Formula  System  Theory  Remark  Result
unsupported (001) nanosheet comprising 3 cationic layers of t-HfO2 (P42/nmc)  symmetry-restricted bare slab, Miller indices for a 3.6 × 3.6 × 5.2 Å cell  r2SCAN+rVV10  not checked against measurements; keeps its phase only while its symmetry is held; the k-mesh can miss a band edge  EA (bulk band edge, mean of both faces) 2.90 eV
freestanding (011)-oriented monoclinic ZrO2 (P21/c) thin film with a thickness of 8 cation layers  HCl coverage of 1 per 38 Å² on each side  one-shot HSE06 on r2SCAN+rVV10 orbitals and geometries  not checked against measurements; sensitive to the arrangement of H; the k-mesh can miss a band edge  EA (bulk band edge, mean of both faces) 3.42 eV
free-standing (011) slab of polar orthorhombic (Pca21) Hf0.5Zr0.5O2 with 8 cation layers  polar axis c, Hf and Zr in alternate planes, at +1.5% biaxial strain, with 1 × (OH⁻ added on the positive face and H⁺ added on the negative face) per 39 Å² cell  HSE06 on r2SCAN+rVV10 geometries  not checked against measurements; sensitive to the arrangement of H; the k-mesh can miss a band edge  χ (bulk CBM, P⁺ surface) 2.53 eV; depth of the bulk conduction band minimum below the vacuum level of the negative polar face 0.90 eV
8-cation-layer unsupported (100) slab of anatase TiO2 (space group I41/amd)  2×1 cell, with 4 × (O replaced by 2 F) on each face per 72 Å² cell  r2SCAN+rVV10  not checked against measurements; the k-mesh can miss a band edge  EA (bulk band edge, mean of both faces) 7.15 eV